r²SCAN+rVV10 gives AlCrSe<sub>3</sub> (P-3m1) a cell volume per atom of 23 Å³/atom. r²SCAN+rVV10 predicts that PdSb<sub>2</sub> (Pa-3) has a formation energy of -0.4 eV per atom. DFT (r2SCAN) gives Li<sub>2</sub>AuIn (F-43m) a total magnetic moment per atom of 0.0 μ_B/atom. DFT (r2SCAN) gives AgBiO<sub>2</sub> (C2/c) a formation energy of -0.8 eV per atom. DFT (r2SCAN) predicts that MgCd<sub>2</sub>Pb (P4/mmm) has a formation energy of 0.0 eV per atom. DD-r²SCANH with spin-orbit coupling gives Rh<sub>2</sub>O<sub>3</sub> (Pbca) a theoretical bandgap of 1.6 eV. Experimentally, it has a band gap of 1.2 eV (III). r²SCAN+U predicts that CsCrF<sub>4</sub> (C2/c) has a total magnetic moment per atom of 0.5 μ_B/atom. the RPA on formation and cohesion (on PBEsol's orbitals) predicts that γ-Cu<sub>3</sub>Sn (Fm-3m) (remark: from white Sn) has an energy of formation from the elements within the RPA of -0.03 eV per atom. Experimentally, Cu3Sn (orthorhombic Cu3Ti type, Pmmn) has a formation enthalpy of -32.8 kJ/mol. DFT (r2SCAN) predicts that UTa<sub>2</sub>C<sub>2</sub> (P-3m1) has a formation energy of -0.4 eV per atom. diffusion Monte Carlo on cohesion (with LDA's fixed nodes, against r²SCAN) gives MgBe<sub>2</sub>As<sub>2</sub> (P-3m1) a DMC correction to the cohesive energy of -0.21 eV per atom. hybrid DFT (HSE06) gives Mg<sub>3</sub>WN<sub>4</sub> (I-42m) a theoretical bandgap of 4.1 eV. DFT (r2SCAN) gives BOBr (P6<sub>3</sub>/m) a total magnetic moment per atom of 0.0 μ_B/atom. r²SCAN+rVV10 predicts that NaZnSb (P4/nmm) has a bulk modulus K of 36 GPa. HSE06+D3 gives LiCuSe (P6<sub>3</sub>/mmc) a total magnetic moment per atom of 0.0 μ_B/atom. DFT (r2SCAN) predicts that NaRu(PO<sub>4</sub>)<sub>2</sub> (C2/m) has a theoretical bandgap of 0.9 eV. DFT (r2SCAN) gives Ag<sub>2</sub>MgSnS<sub>4</sub> (P-42m) a theoretical bandgap of 0.9 eV.